Computed values

Compound & Symmetry & System & Method & Remark & Result \\
\hline
adsorbed SiH3SiH2 on iPr-amd-precovered (1.3 nm⁻²) Ni/Si-terminated NiSi(111) & - & 1.54 nm² cell, iPr-amd: N,N'-diisopropylacetamidinate & RPBE//rev-vdW-DF2 & the same calculation in rev-vdW-DF2 missed its lab check on clean surfaces & reaction energy of formation from gaseous SiH4 and gaseous H2 0.24 eV \\
elemental ruthenium & P6_3/mmc & randomly placed Br atoms on Ru sites, 3.1 per 100 lattice sites, atoms at rest, averaged over directions & PBEsol + Kubo-Greenwood & - & residual resistivity ρ0 30.7 μΩ-cm; concentration-normalised residual resistivity of the defects 9.8 μΩ cm per % of sites \\
magnesium monoxide & - & vacancy–Ga complex (VMg–GaMg), charge 0, spin 1/2, about Cs symmetry & HSE06 & HSE06, which gave the structure, may spread the hole too far & total spin population on the Ga atoms 0.00 electrons; total spin population on the Mg atoms -0.02 electrons; total spin population on the O atoms 1.02 electrons \\
aluminium nitride & - & vanadium replacing Al, charge 0, spin 1, about C3v symmetry, nucleus: Al with 4 N at 1.88 to 1.90 Å, 3.05 Å from the atom with the most spin, mean of 3 alike & r2SCAN on HSE06 geometries & - & e²qQ/h of ²⁷Al 1.72 MHz; ∫(ρ↑ − ρ↓) dV over the atom's Voronoi cell 0.005 electrons \\